compound & case & method & remark & minimum Al–N bond length [angstrom] & largest bond length d(Al–N) [angstrom] \\
\hline
AlN(0001) slab with three F adatoms per four first-layer Al atoms & surface Al atom (bonded to 3 N; 2.1 Å below the adsorbate-free surface's top heavy atom) beside intact adsorbed AlMe3, 1.00 nm⁻² coverage & r2SCAN+rVV10 & the slab has an unscreened polarization field; a bond of the surface opens & 1.82 & 1.83 \\